First-principles data

Formula	Symmetry	Case	Theory	Calculated smallest direct gap [eV]
TaCs₃S₂Se₂	Fmm2	+2% biaxial strain in the (001) plane, other dimensions held	DFT (LDA)	2.365
Ga₂AlP₂Sb	Cm	+1% biaxial strain in the (100) plane	GW (G₀W₀@HSE06)	1.773
Lu₃LaO₆	Pmn2₁	+2% biaxial strain in the (100) plane, other dimensions held	r2SCAN+SOC	2.980
PdSnSeS2	C2/m	-	r2SCAN+rVV10	1.517
NbNa₃S₂Se₂	Fmm2	-	r2SCANh	2.394
Cd4SeTe3	P-4m2	-	DFT-HSE06	1.429
HfBa₂OS₃	Immm	-	optB88-vdW	1.562
Tl3TeBr	C2/m	-	PBEsol0	1.735
SnZn₂Te₄	I4̄	-	RS-DDH	1.036
HgSn₂Pb₂S₅	Cm	-	r2SCAN+rVV10	0.666
Zn₄Mg₃Te₇	R3m	-	DFT (LDA)	1.257
PbSb2O6-type CaSb₂O₆	P3̄1m	-4.5% biaxial strain in the (0001) plane	HSE06@PBE	5.568